First-principles data

optB86b-vdW on r²SCAN geometries predicts that vanadium diffusing interstitially in MoSi2 (I4/mmm) (remark: not checked against measurements) has an in-plane migration barrier, (001) plane of 0.75 eV and a migration barrier in all three dimensions of 1.94 eV.